Simulation summary

HSE06@PBE run on LaTaO4(010) slab (P2/c), t_film = 17.0 Å finished: calculated E_g (direct) = 6.036 eV
LDA run on Cu3In2AlO6 (C2/m), (100) surface, 21.4 Å film (remark: doubtful: the gap is so narrow that the bands may be crossed or inverted) finished: calculated E_g (direct) = 0.094 eV